[PBEsol+DMFT] Zn₂AuMn(1 0 0) surface in #119, film thickness 8.0 Å: max. long-lived d moment (PM state) = 3.796 Bohr magnetons, largest instantaneous d-shell magnetic moment = 3.860 Bohr magnetons
[PBEsol+DMFT] NiOsY₂Si₄ in #6: max. long-lived d moment (PM state) = 0.040 Bohr magnetons, largest instantaneous d-shell magnetic moment = 0.970 Bohr magnetons, mass enhancement factor = 1.024
[PBEsol+DMFT] RbMnO2 in P-1, N substituting for O (site 4 of 6), 1 in 12 (remark: not the ground state): max. long-lived d moment (PM state) = 3.891 Bohr magnetons, largest instantaneous d-shell magnetic moment = 3.991 Bohr magnetons
[PBEsol+DMFT] FeVNb₂ in #123: max. long-lived d moment (PM state) = 0.391 Bohr magnetons, largest instantaneous d-shell magnetic moment = 1.836 Bohr magnetons, mass enhancement factor = 1.390
[PBEsol+DMFT] ZnRu₃Mn₃P₄ in #187, As atom occupying a P lattice site (As(P)) (9-fold site), 1 in every 12 substituted: max. long-lived d moment (PM state) = 2.424 Bohr magnetons, largest instantaneous d-shell magnetic moment = 2.914 Bohr magnetons
[PBEsol+DMFT] B2 WMo in Pm-3m, Ta substituting for W, 1 in 16: max. long-lived d moment (PM state) = 0.014 Bohr magnetons, largest instantaneous d-shell magnetic moment = 1.715 Bohr magnetons
[PBEsol+DMFT] Co₃Mn in #187: max. long-lived d moment (PM state) = 0.564 Bohr magnetons, largest instantaneous d-shell magnetic moment = 2.119 Bohr magnetons
[PBEsol+DMFT] Cr₅Ge₃C in #193, Mn atom occupying a Cr lattice site (Mn(Cr)) (8-fold site), 1 in every 20 substituted: max. long-lived d moment (PM state) = 1.400 Bohr magnetons, largest instantaneous d-shell magnetic moment = 2.331 Bohr magnetons
[PBEsol+DMFT] MnCu₂AgSe₄ in #121, Ni atom occupying a Mn lattice site (Ni(Mn)), 1 in every 4 substituted: max. long-lived d moment (PM state) = 3.773 Bohr magnetons, largest instantaneous d-shell magnetic moment = 3.938 Bohr magnetons
[PBEsol+DMFT] Pt2NiAg in P4/mmm, (110) surface, 3.9 Å film: max. long-lived d moment (PM state) = 0.611 Bohr magnetons, largest instantaneous d-shell magnetic moment = 1.085 Bohr magnetons, mass enhancement factor = 1.627
[PBEsol+DMFT] Ir₃Cr in #221: max. long-lived d moment (PM state) = 1.082 Bohr magnetons, largest instantaneous d-shell magnetic moment = 2.305 Bohr magnetons
[PBEsol+DMFT] HfTa2Co4Ge2Si2 in Immm: max. long-lived d moment (PM state) = 0.118 Bohr magnetons, largest instantaneous d-shell magnetic moment = 1.389 Bohr magnetons, mass enhancement factor = 1.252
[PBEsol+DMFT] Ru4Zn2SnGe in P4/mmm: max. long-lived d moment (PM state) = 0.183 Bohr magnetons, largest instantaneous d-shell magnetic moment = 1.433 Bohr magnetons
[PBEsol+DMFT] FeTiK₂O₆ in #99, neutral Fe vacancy defect (Vac(Fe)), simulation box of 40 atoms: max. long-lived d moment (PM state) = 3.217 Bohr magnetons, largest instantaneous d-shell magnetic moment = 3.450 Bohr magnetons
[PBEsol+DMFT] WC-type MoN in P-6m2, La substituting for Mo, 25% La: max. long-lived d moment (PM state) = 0.103 Bohr magnetons, largest instantaneous d-shell magnetic moment = 1.681 Bohr magnetons
[PBEsol+DMFT] NiRh₂Mg in #119, neutral Rh vacancy defect (Vac(Rh)) (site 2 of 2), simulation box of 32 atoms: max. long-lived d moment (PM state) = 0.226 Bohr magnetons, largest instantaneous d-shell magnetic moment = 1.191 Bohr magnetons
[PBEsol+DMFT] NiRuTa₂Si₂(112̄0) surface in #160, film thickness 4.1 Å: max. long-lived d moment (PM state) = 0.053 Bohr magnetons, largest instantaneous d-shell magnetic moment = 1.501 Bohr magnetons
[PBEsol+DMFT] Sb4Te3 in C2/m, Mo substituting for Sb (site 4 of 4), 1 in 24: max. long-lived d moment (PM state) = 2.704 Bohr magnetons, largest instantaneous d-shell magnetic moment = 3.003 Bohr magnetons
[PBEsol+DMFT] NbZrHf₂S₈ in #156, P atom occupying a S lattice site (P(S)) (site 1 of 8), 1 in every 24 substituted: max. long-lived d moment (PM state) = 0.286 Bohr magnetons, largest instantaneous d-shell magnetic moment = 1.690 Bohr magnetons
[PBEsol+DMFT] Ga₂NbTa₃ in #38: max. long-lived d moment (PM state) = 0.130 Bohr magnetons, largest instantaneous d-shell magnetic moment = 1.730 Bohr magnetons, mass enhancement factor = 1.033
[PBEsol+DMFT] L12 MnNi3 in Pm-3m, Li substituting for Mn, 1 in 8: max. long-lived d moment (PM state) = 3.475 Bohr magnetons, largest instantaneous d-shell magnetic moment = 3.650 Bohr magnetons
[PBEsol+DMFT] MnCsBr₃ in #194, neutral Br vacancy defect (Vac(Br)), simulation box of 30 atoms (remark: not the ground state): max. long-lived d moment (PM state) = 4.869 Bohr magnetons, largest instantaneous d-shell magnetic moment = 4.882 Bohr magnetons
[PBEsol+DMFT] Al₆CrHf in #123, Ni atom occupying a Cr lattice site (Ni(Cr)), 1 in every 4 substituted: max. long-lived d moment (PM state) = 2.140 Bohr magnetons, largest instantaneous d-shell magnetic moment = 2.760 Bohr magnetons
[PBEsol+DMFT] WNb in #65: max. long-lived d moment (PM state) = 0.050 Bohr magnetons, largest instantaneous d-shell magnetic moment = 1.711 Bohr magnetons, mass enhancement factor = 1.047